Simulation summary

CsNaH2S2 (space group I4/m) was studied in at 0 K, the Pockels tensor, where its largest clamped electro-optic coefficient equals 0.00 pm/V, its clamped (n³r/ε)_max with ε along the field equals 0.00 pm/V and its maximum clamped electro-optic figure of merit n³r equals 0.00 pm/V.
Zr2B2S (space group P-6m2) was studied in r2SCAN, where its intraband plasma energy at the r2SCAN level equals 2.82 eV, its electrical resistivity of a square nanowire 8 nm wide at 300 K (r2SCAN) equals 43.8 uOhm cm, its ρph(77 K) from Ziman's formula with r2SCAN equals 1.14 uOhm cm, its r2SCAN phonon-limited TCR at 300 K equals 0.46 % per K, its electron transport lifetime τtr at 300 K (Drude model, r2SCAN) equals 37.4 fs and its maximum-to-minimum directional resistivity ratio from the r²SCAN functional equals 1.9.
Within r2SCAN, copper aluminum oxide (CuAlO2) (space group Fd-3m) is found to have a magnetic moment per atom of 0.00 μB per atom.
yttrium zinc aluminum carbide (YZnAlC2) (space group P3m1) (temperature: 300) was studied in Boltzmann equation in PET-MAD, on a structure that the potential relaxed and DFT didn't, where its MLIP-BTE ⟨κ_lat⟩ at 300 K equals 19.44 W m⁻¹ K⁻¹, its lattice thermal conductivity along the most conductive direction at 300 K from the Boltzmann transport equation with a machine-learned potential equals 21.31 W m⁻¹ K⁻¹, its phonon thermal conductivity κph in the direction where it is lowest, from the Boltzmann equation with an ML potential at 300 K equals 15.71 W m⁻¹ K⁻¹, its anisotropy factor κ_lat(max)/κ_lat(min) at T = 300 K from the BTE with MLIP force constants equals 1.36, its Tr(κL)/3 of the isotope-pure crystal at 300 K from the phonon Boltzmann equation with an ML interatomic potential equals 20.37 W m⁻¹ K⁻¹ and its MLIP-predicted mean relative line width of the phonon modes at 300 K from the Peierls-Boltzmann equation equals 0.9 %.
Within r2SCAN, MgAgAl (space group Imma) is found to have a flat-surface absorptance averaged over the solar spectrum of 28 %, a LSPR quality factor −ε′/ε″ (λ = 250 nm) of 1.99, a reflectivity at 250 nm of 71 %, a visible light transmittance of a film 10 nm thick of 14 % and a polarised reflectance contrast ΔR at 250 nm of 10 points.
barium gallium tin hydride (BaGaSnH) (space group P3m1) was studied in r2SCAN, where its magnetic moment per atom equals 0.00 μB per atom.
KNaAgPS4 (space group I-4) (gap: HSE06, wavelength: 1064, thickness: 500) was studied in an independent-particle absorption spectrum (r²SCAN, shifted to HSE06's gap), where its Abbe number equals 18.1.
SbPTe3 (space group R3m) was studied in HSE06, where its computed band gap equals 0.42 eV.
LaNiAsN (space group P4/nmm) was studied in r2SCAN (remark: the magnetic order is undecided), where its maximum magnetic moment on an individual atom equals 0.46 μB, its magnetization equals 0.08 T, its magnitude of the spin polarization at the Fermi level equals 38 % and its energy gain of the FM state over the most stable alternative spin configuration equals 0.0 meV per magnetic atom.
LaThBeSi3 (space group Imm2) was studied in phonons alone in r²SCAN, at 300 K, where its electron mean free path λ at 300 K (r2SCAN) equals 10.5 nm.
NaCuHfSe2S (space group Cmcm) was studied in r2SCAN, where its me* equals 0.53 mₑ.
YNi2RhPt2 (space group Cmmm) (compare: mixture) was studied in PBE, where its volume per atom (PBE) equals 16.28 Å3/atom, its formation energy ΔEf at the Perdew–Burke–Ernzerhof level equals -0.540 eV per atom and its maximum atomic magnetic moment (PBE) equals 0.00 μB.